DFT results

* clean Ru(0001), bis(cyclopentadienyl)nickel adsorbed on a full inhibitor layer of (dimethylamino)trimethylsilane (bound by SiMe3(NMe2) → SiC5H14N* + ½ H2; 1.9 per nm²), cell footprint 1.57 nm²: rev-vdW-DF2//r²SCAN+rVV10 (remark: not checked against measurements) adsorption energy for molecular (undissociated) adsorption, negative if favourable -0.43 eV
* clean Co(0001), reaction Hf(NMe2)4 → C8H23HfN4* + H* (by C-H scission; Hf(NMe2)4 = tetrakis(dimethylamido)hafnium) at a full inhibitor layer of butylphosphonic acid (bound by BuPO3H2 → PC4H10O3* + ½ H2; 5.4 per nm²), less one molecule per cell,, cell footprint 1.47 nm²: rev-vdW-DF2//r²SCAN+rVV10 (remark: not checked against measurements; from a constrained structure, not a true saddle) apparent barrier (transition state vs. separated reactants) 3.85 eV, activation energy Ea referenced to the adsorbed state 4.46 eV
* clean Cu(100), tricarbonyl(trimethylenemethane)ruthenium adsorbed, cell footprint 1.01 nm²: transition-state theory on rev-vdW-DF2//r²SCAN+rVV10 (remark: this method missed its lab check on desorption; the adsorbed molecule has a nearly broken bond) Arrhenius activation energy Ea,des for desorption of the intact molecule, T = 250 °C 1.34 eV, log10 of the molecular desorption rate constant in s⁻¹ at 150 °C 1.4, log10 of the molecular desorption rate constant in s⁻¹ at 250 °C 4.5, log10 of the molecular desorption rate constant in s⁻¹ at 350 °C 6.6, log10 of the molecular desorption rate constant in s⁻¹ at 450 °C 8.0
* Si(100)-(2×1) with two H per dimer, one on each dimer atom, reaction MoOCl4 → MoOCl3* + Cl* (opening one of the surface's Si-Si bonds), cell footprint 1.18 nm²: HSE06-D3(BJ)//r²SCAN+rVV10 (remark: r2SCAN+rVV10 missed its lab check on barriers; a higher saddle may lie on the way; a spin crossing wasn't calculated; an unconfirmed saddle; its electronic state is in doubt; the path was followed in a higher electronic state) apparent barrier (transition state vs. separated reactants) -0.15 eV
* amorphous HfO2 surface with OH groups at a density of 6.7 nm⁻², following the adsorption step Ru(PhEt)(Et-chd) + O-H* → O-Ru(PhEt)(Et-chd·H)*, reaction Ru(PhEt)(Et-chd·H)* + H2 → RuH(PhEt)* + Et-chd·H2, 1.19 nm² supercell, gas pressure 10 Pa: transition-state theory on optB88-vdW//r²SCAN+rVV10 (remark: not checked against measurements; a lower path may exist; one patch of a glass that a learned potential made; the precursor's own reaction is doubtful; the saddle may be that of another motion) Arrhenius activation energy for reaction from the adsorbed state (250 °C) 1.03 eV, log10(k/s⁻¹) from the adsorbed state at 250 °C 2.0, log10 of the reactive uptake coefficient at 250 °C -10.5
* clean c-TaN(100), distorted, reaction [C5H14NSi]* + Hf(NMe2)4 → NMe2* + [C5H14NSi]Hf(NMe2)3* (Hf(NMe2)4 = tetrakis(dimethylamido)hafnium) at a full inhibitor layer of (dimethylamino)trimethylsilane (bound by SiMe3(NMe2) → SiC5H14N* + ½ H2; 1.9 per nm²), 1.54 nm² supercell, gas pressure 10 Pa: transition-state theory on optB88-vdW//r²SCAN+rVV10 (remark: not checked against measurements; an upper limit; from a constrained structure, not a true saddle; its electronic state is in doubt; the ideal slab's distortion is peculiar to this cell; the true top may be higher; with estimated vibrations) log10(k/s⁻¹) from the adsorbed state at 250 °C -20.0
* amorphous SiO2 with 4.1 OH/nm², reaction O-H* + Ru(EtCp)2 → O-Ru(EtCp)* + EtCpH (Ru(EtCp)2 = bis(ethylcyclopentadienyl)ruthenium) at a full inhibitor layer of benzoic acid (bound by PhCOOH + OH* → C7H5O2* + H2O; 3.4 per nm²), cell footprint 1.45 nm²: r²SCAN+rVV10 (remark: not checked against measurements; from a constrained structure, not a true saddle; one patch of a glass that a learned potential made; the slab has a lower form) apparent barrier (transition state vs. separated reactants) 6.21 eV, activation energy Ea referenced to the adsorbed state 7.02 eV
* clean W(110), reaction HfCl4 → HfCl3* + Cl* at a full inhibitor layer of 1-octanethiol (bound by OctSH → C8H17S* + ½ H2; 6.1 per nm²), less one molecule per cell,, cell footprint 1.48 nm²: r²SCAN+rVV10 (remark: not checked against measurements; the inhibitors move aside, over an unknown barrier; the top may be a constrained point on the way into the layer) apparent barrier (transition state vs. separated reactants) 0.80 eV, shift of the transition-state energy by the inhibitor, inhibited less uninhibited surface, each at its best site 3.82 eV
* bare TiN(100), MoCl5 adsorbed on a full inhibitor layer of acetone (bound by acetone → C3H5O* + ½ H2; 3.4 per nm²), 1.78 nm² cell: transition-state theory on rev-vdW-DF2//r²SCAN+rVV10 (remark: not checked against measurements; with estimated vibrations) Arrhenius activation energy Ea,des for desorption of the intact molecule, T = 400 °C 1.99 eV, log10 of the molecular desorption rate constant in s⁻¹ at 250 °C 0.0, log10 of the molecular desorption rate constant in s⁻¹ at 400 °C 4.3, log10 of the molecular desorption rate constant in s⁻¹ at 550 °C 7.1
* amorphous RuO2 film on Ru(0001) bearing 3.8 OH/nm² (model of the native oxide on Ru), reaction O-H* + RuCp2 → O-Ru(C5H5)* + CpH (RuCp2 = bis(cyclopentadienyl)ruthenium), 1.57 nm² supercell, gas pressure 10 Pa: transition-state theory on rev-vdW-DF2//r²SCAN+rVV10 (remark: not checked against measurements; its electronic state is in doubt; one patch of a glass that a learned potential made) Arrhenius activation energy of the gaseous product's desorption step, 250 °C 1.16 eV, decadic logarithm of the rate constant for release of the gaseous product from the surface in s⁻¹ at 250 °C 7.5
* amorphous Si3N4 with 4.3 NH2 and 4.3 NH per 100 Å² of surface, reaction N-H* + Hf(NMe2)4 → N-Hf(NMe2)3* + HNMe2 (Hf(NMe2)4 = tetrakis(dimethylamido)hafnium) at a full inhibitor layer of benzoic acid (bound by PhCOOH + NH2* → C7H5O2* + NH3; 4.3 per nm²), 1.16 nm² supercell, gas pressure 10 Pa: transition-state theory on r²SCAN+rVV10 (remark: not checked against measurements; from a constrained structure, not a true saddle; its edge-sharing tetrahedra may be unusually reactive; one patch of a glass that a learned potential made; the final products' energy is unknown; the slab has a lower form; with estimated vibrations) log10 of the net rate per site in s⁻¹ at 150 °C, for this reaction in the absence of competing ones -93.0, log10 of the net rate per site in s⁻¹ at 250 °C, for this reaction in the absence of competing ones -76.5, log10 of the net rate per site in s⁻¹ at 350 °C, for this reaction in the absence of competing ones -65.3
* OH-covered Cu2O(100) (5.6 bridging OH per nm²), a model for native Cu oxide, reaction O-H* + HfCl4 → O-HfCl3* + HCl at a full inhibitor layer of bis(dimethylamino)dimethylsilane (bound by SiMe2(NMe2)2 + H* → SiC4H12N* + C2H7N; 1.4 per nm²), less one molecule per cell,, 1.43 nm² supercell, gas pressure 10 Pa: transition-state theory on optB88-vdW//r²SCAN+rVV10 (remark: not checked against measurements; from a constrained structure, not a true saddle; the true top may be higher; with estimated vibrations) Arrhenius activation energy for reaction from the adsorbed state (250 °C) 0.64 eV, log10(k/s⁻¹) from the adsorbed state at 250 °C 7.0, log10 of the reactive uptake coefficient at 250 °C 0.0
* clean Mo(110), reaction MoO2Cl2 → MoOCl2* + O* at a full inhibitor layer of pinacolborane (bound by HBpin → BC6H12O2* + ½ H2; 2.6 per nm²), cell footprint 1.54 nm²: rev-vdW-DF2//r²SCAN+rVV10 (remark: not checked against measurements; from a constrained structure, not a true saddle; the top may be a constrained point on the way into the layer) apparent barrier (transition state vs. separated reactants) 0.86 eV, shift of the transition-state energy by the inhibitor, inhibited less uninhibited surface, each at its best site 5.51 eV
* hydroxylated m-ZrO2(-111) with 4.5 nm⁻² bridging OH, after O-H* + MoOF4 → O-MoOF3* + HF, reaction MoOF3* + H2 → MoHOF2* + HF, 1.33 nm² supercell, gas pressure 10 Pa: transition-state theory on HSE06-D3(BJ)//r²SCAN+rVV10 (remark: not checked against measurements; the saddle may be that of another motion) decadic logarithm of the reverse reaction rate constant, k in s⁻¹, at 250 °C 10.9, log10 of the reactive uptake coefficient at 250 °C -13.0
* amorphous Al2O3 with 7.2 OH/nm², bis(acetylacetonato)dioxomolybdenum adsorbed on a full inhibitor layer of (dimethylamino)trimethylsilane (bound by SiMe3(NMe2) + H* → SiC3H9* + C2H7N; 2.7 per nm²), less one molecule per cell,, cell footprint 1.11 nm²: transition-state theory on HSE06-D3(BJ)//r²SCAN+rVV10 (remark: not checked against measurements; crowded by its periodic images; one patch of a glass that a learned potential made; the slab has a lower form; with estimated vibrations) Arrhenius activation energy Ea,des for desorption of the intact molecule, T = 250 °C 1.59 eV, log10 of the molecular desorption rate constant in s⁻¹ at 150 °C 1.8, log10 of the molecular desorption rate constant in s⁻¹ at 250 °C 5.4, log10 of the molecular desorption rate constant in s⁻¹ at 350 °C 7.9
* bare TiC(100), reaction MoOCl4 → MoOCl3* + Cl*, 1.21 nm² cell: optB88-vdW//r²SCAN+rVV10 (remark: r2SCAN+rVV10 missed its lab check on barriers) activation energy Ea referenced to the adsorbed state 0.61 eV, apparent barrier (transition state vs. separated reactants) -3.06 eV
* amorphous TiO2 with 4.1 OH per nm², carrying the product of O-H* + Ru(chd)(CO)3 → O-Ru(CO)3(chd·H)*, H2 adsorbed, 1.46 nm² supercell, gas pressure 10 Pa: transition-state theory on ωB97M-V//r²SCAN+rVV10 (remark: not checked against measurements; one patch of a glass that a learned potential made) common logarithm of the fraction of sites occupied by the intact molecule at equilibrium at 250 °C, disregarding reactions -8.2
* bare Pt(111), reaction C6H17N2Si* → CH2* + C5H15N2Si* at a full inhibitor layer of bis(dimethylamino)dimethylsilane (bound by SiMe2(NMe2)2 → SiC6H17N2* + ½ H2; 1.2 per nm²), 1.67 nm² cell: optB88-vdW//r²SCAN+rVV10 (remark: r2SCAN+rVV10 missed its lab check on layers' densities and losses; the products may lie far above their lowest places) energy of reaction to the adsorbed products 0.12 eV
* bare CoSi2(111) with the surface stacking sequence Si/Co/Si, reaction Hf(NMe2)4 → Hf(NMe2)3* + NMe2* (Hf(NMe2)4 = tetrakis(dimethylamido)hafnium) at a full inhibitor layer of butanethiol (bound by BuSH → C4H9S* + H*; 3.6 per nm²), 1.10 nm² supercell, gas pressure 10 Pa: transition-state theory on rev-vdW-DF2//r²SCAN+rVV10 (remark: not checked against measurements; a surface atom is drawn up, over an unknown barrier; from a constrained structure, not a true saddle; with estimated vibrations) log10(k/s⁻¹) from the adsorbed state at 250 °C -44.5
* Si0.5Ge0.5(100)-(2×1), with one H on each dimer atom, tetrakis(ethylmethylamido)hafnium adsorbed, 1.22 nm² cell, gas at 10 Pa: transition-state theory on ωB97M-V//r²SCAN+rVV10 (remark: not checked against measurements; crowded by its periodic images; one random arrangement of the alloy) common logarithm of the fraction of sites occupied by the intact molecule at equilibrium at 250 °C, disregarding reactions -6.5
* Mo native oxide, modeled as a-MoO3 with 4.1 OH/nm², reaction [C2H5O]* + MoO2Cl2 → Cl* + [C2H5O]MoO2Cl at a full inhibitor layer of ethanol (bound by EtOH + OH* → C2H5O* + H2O; 3.4 per nm²), less one molecule per cell,, 1.46 nm² supercell, gas pressure 10 Pa: transition-state theory on r²SCAN+rVV10 (remark: not checked against measurements; from a constrained structure, not a true saddle; in the adsorbed product the ligand only bridges to the surface; one patch of a glass that a learned potential made; the constraint may raise the top; the products lie above the transition state; with estimated vibrations) log10 of the net rate per site in s⁻¹ at 250 °C, for this reaction in the absence of competing ones 3.0, log10 of the net rate per site in s⁻¹ at 400 °C, for this reaction in the absence of competing ones 2.7, log10 of the net rate per site in s⁻¹ at 550 °C, for this reaction in the absence of competing ones 2.1
* wurtzite CoO(0001) with 5.7 bridging OH per nm² (a model of cobalt's native oxide), carrying the product of RuCp2 → C10H9Ru* + H* (by C-H scission, and then H2O leaves to the gas, taking the surface's OH with it), H2 adsorbed, 1.40 nm² cell, gas at 10 Pa: transition-state theory on HSE06-D3(BJ)//r²SCAN+rVV10 (remark: not checked against measurements; the precursor's own reaction is doubtful) common logarithm of the fraction of sites occupied by the intact molecule at equilibrium at 250 °C, disregarding reactions -7.5
* bare NiSi(010), in the setting Pnma, whose b is the shortest axis, reaction MoO2Cl2 → MoO2Cl* + Cl* at a full inhibitor layer of butanethiol (bound by BuSH → C4H9S* + H*; 4.4 per nm²), less one molecule per cell,, 1.13 nm² cell, gas at 10 Pa: transition-state theory on rev-vdW-DF2//r²SCAN+rVV10 (remark: not checked against measurements; from a constrained structure, not a true saddle; the reference layer relaxed to a lower form; the slab has a lower form; the top may be a constrained point on the way into the layer; with estimated vibrations) log10(k/s⁻¹) from the adsorbed state at 400 °C 10.1